DFT results

When PdReSe₂Te₂ (Pm, #6) is calculated with r2SCAN+rVV10, the mean distance from the Pd site to its 6 nearest neighbours is 2.646 Å.

We ran PBE+U on Sr₃SbFeO₆ (R-3c, #167) and found that its largest spin moment on one atom is 3.740 μB.

We ran DFT (r2SCAN) on LaPd₂Sb₂ (P4/nmm, #129) ((100)-plane biaxial strain: +1%) and found that its density of states within about 0.2 eV of the Fermi level is 0.367 states/eV per atom, its energy relative to the unstrained cell is 1.466 meV/atom and its mean in-plane stress, positive in tension is 0.987 GPa.

When Li₂GaAlO₄ (C2/m, #12) ((001)-plane biaxial strain: +2%) is calculated with DFT (PBE), the longest distance from Al to its first shell of neighbours is 1.974 Å and the strain normal to the (001) plane is -1.279 %.

When SnPbSi6 (R3m) (-0.5% biaxial strain in the (0001) plane) is calculated with DFT (PBE), the lattice constant a is 8.177 Å, the lattice constant c is 9.978 Å, the density is 4.262 g/cm³, the mean distance to the nearest neighbour is 2.457 Å, the shortest distance from Pb to its first shell of neighbours is 2.615 Å and the longest distance from Pb to its first shell of neighbours is 2.760 Å.

When FeCoPtNi (Pmm2) (+1.6% uniaxial strain along [010]) is calculated with vdW-DF-C09, the volume is 12 Å³/atom.

We ran SCAN on CaAl2HfO6 (R32) (remark: doubtful: it includes the strain energy of another functional's geometry) and found that its energy of formation is -3.4 eV/atom.

When KTaO3 (Pm-3m) is calculated with DFT (PBEsol), the density is 7.033 g/cm³, the mean distance to the nearest neighbour is 2.158 Å, the lattice constant a is 3.985 Å and the mean distance from the K site to its 6 nearest neighbours is 2.818 Å. Experiment gives it a density of 6.97 g/cm³ (perovskite) and a = 3.989 Å (perovskite, cubic or pseudocubic cell).

We ran LAK on Ba₂ScTaO₆ (Pmm2, #25) ((010)-plane biaxial strain: -3%, cell clamped out of plane) and found that its mean electron mass is 0.46 m_e.

When MoSSe (P-6m2, #187) is calculated with GFN1-xTB (tight binding) (remark: doubtful: it relaxed to a cell whose proportions differ from the given one's by over 8%), the volume is 19 Å³/atom.

We ran DFT (PBEsol) on PdNiSi₂ (Pmm2, #25) (-2.25% strain along the [001] axis, no transverse cell relaxation) and found that its mean distance to the nearest neighbour is 2.301 Å, its shortest distance from Pd to its first shell of neighbours is 2.354 Å and its longest distance from Pd to its first shell of neighbours is 2.799 Å.

We ran DFT (PBE) on CsBaI3 (Pm-3m) (on the lattice of CsPbI3) and found that its computed band gap is 3.7 eV.

When Sc2InN3 (I4/mmm) is calculated with SevenNet-0 (machine-learned potential), the lowest optical phonon at the zone centre (negative if imaginary) is 139.4 cm⁻¹.

When Mn₃GaN (P4/mmm, #123) is calculated with DFT (PBEsol) (remark: not the ground state), the density is 7.886 g/cm³, the mean distance to the nearest neighbour is 2.024 Å, the lattice constant a is 3.745 Å, the lattice constant c is 3.731 Å and the mean distance from the Ga site to its 12 nearest neighbours is 2.645 Å.

We ran DFT (PBE) on Co₂PtPdSi₂ (P-4m2, #115) (+4.5% uniaxial strain parallel to [001]) and found that its volume is 14 Å³/atom.

When ordered CdS₀.₇₅Se₀.₂₅ (R3m, #160) ((0001)-plane biaxial strain: -1%) is calculated with PET-OMat-S+D3(BJ) (machine-learned potential), the volume is 26 Å³/atom.